DFT results

| Formula | Symmetry | Case | Functional | Remark | Result |
|---|---|---|---|---|---|
| MgSe | F-43m | on the lattice of MgPo | SOGGA11 | without LO-TO splitting | highest zone-center phonon frequency 140 cm-1 |
| Cd4HgZnTe6 | P3m1 | - | DFT (r2SCAN) | without LO-TO splitting | highest zone-center phonon frequency 180 cm-1 |
| monoclinic InS3Sb | C2/m, no. 12 | +1% equibiaxial strain in (100), other strain components zero | rVV10 | - | calculated smallest direct gap 1.038 eV |
| rhombohedral AuPt4 | R-3m, no. 166 | - | PET-OMAD-S (machine-learned potential) | - | lowest optical phonon at the zone centre (negative if imaginary) 33.59 cm⁻¹ |
| monoclinic bismuth indate | Cm, no. 8 | - | HSEsol | - | calculated band gap 3.63 eV |
| monoclinic C4KNaPt2Rb2 | Cm, no. 8 | - | AM05 | - | energy of mixing from RbKPtC2 and RbNaPtC2 in the P3m1 structure -0.090 meV/atom |
| trigonal Co5Pd | P-3m1, no. 164 | - | hybrid DFT (HSE06) | doubtful: the run may have ended in a false, metastable or unconverged electronic or spin state | density of states within about 0.2 eV of the Fermi level 0.505 states/eV per atom; spin polarisation near the Fermi level -55.47 %; largest spin moment on one atom 2.139 μB |
| monoclinic Au2CsRbSe4Te2 | C2, no. 5 | - | DFT (r2SCAN) | - | density 5.733 g/cm³; mean distance to the nearest neighbour 2.682 Å; lattice constant a 6.907 Å; lattice constant b 12.92 Å; lattice constant c 7.898 Å; β of the conventional cell 103.4 ° |
| tetragonal Cd2Hg2S5Zn | I-4m2, no. 119 | (001) in-plane biaxial strain of -1.5% | DFT (r2SCAN) | without LO-TO splitting | highest zone-center phonon frequency 303 cm-1 |
| trigonal Hg2Mg2P4Sr3 | P-3m1, no. 164 | - | PET-OMAD-S (machine-learned potential) | - | elastic constant C44 37.60 GPa; Poisson's ratio (Hill average) 0.258; longitudinal speed of sound in a polycrystal 4.166 km/s; transverse speed of sound in a polycrystal 2.378 km/s; elastic Debye temperature 272.8 K |
| rhombohedral silver hexafluoroantimonate | R-3, no. 148 | - | hybrid DFT (HSE06) | - | elastic constant C33 10.87 GPa; elastic constant C44 6.25 GPa; Poisson's ratio (Hill average) 0.167; longitudinal speed of sound in a polycrystal 1.555 km/s; transverse speed of sound in a polycrystal 0.983 km/s; elastic Debye temperature 119.4 K |
| rhombohedral CaIrLa2 | R3m, no. 160 | - | r²SCAN+SOC | - | density of states within about 0.2 eV of the Fermi level 0.978 states/eV per atom; mean Fermi velocity 3.073 10⁵ m/s |
| rhombohedral FrLuSe2 | R-3m, no. 166 | - | PET-MAD-S 1.6+D3(BJ) (machine-learned potential) | - | volume 31.9 Å³/atom |
| ZnWSe4 | C2/c | at 1.5 GPa | rVV10 | - | density of states within about 0.4 eV of the Fermi level 0.318 states/eV per atom |
| rhombohedral LiNOPb | R3m, no. 160 | - | DFT-PBEsol | - | shear modulus (Hill average) 29.66 GPa; Young's modulus (Hill average) 77.87 GPa; elastic constant C11 151.9 GPa; elastic constant C12 58.83 GPa; elastic constant C13 32.65 GPa; elastic constant C33 96.01 GPa |
| Ca2In4S7O | R3m | - | r²SCAN+D3(BJ)-ATM | - | mean electronic relative permittivity 5.413; long-wavelength refractive index (mean over directions) 2.327 |
| orthorhombic Ga2In4P3Sb3 | Pmm2, no. 25 | - | DFT (r2SCAN) | - | lattice constant a 4.299 Å; lattice constant b 4.300 Å; lattice constant c 18.28 Å; density 5.195 g/cm³; mean distance to the nearest neighbour 2.600 Å |
| hexagonal AlZr2 | P-62m, no. 189 | - | DFT-PBEsol | - | volume 20.5 Å³/atom |
| rhombohedral AsLi2Rb | R-3m, no. 166 | - | hybrid DFT (HSE06) | - | calculated smallest direct gap 1.023 eV |
| R-niobium(V) oxide | - | +1% [010] uniaxial strain | MACE-MPA-0+D3(BJ) (machine-learned potential) | - | energy relative to the unstrained cell 0.804 meV/atom; uniaxial stress, positive in tension 1.757 GPa |
| LaLuCu2O2Te2 | P4mm | - | HISS | - | calculated smallest direct gap 2.557 eV |
| hexagonal CV2Zr | P6_3/mmc, no. 194 | - | optB88-vdW | doubtful: it includes the strain energy of another functional's geometry | formation energy -0.27 eV/atom |
| RbNaMgO2 | C2/c | - | MACE-MPA-0 (machine-learned potential) | - | formation energy -1.86 eV/atom |
| cubic AlPtSi | F-43m, no. 216 | - | vdW-DF-cx | - | density of states within about 0.2 eV of the Fermi level 0.337 states/eV per atom; mean Fermi velocity 9.176 10⁵ m/s |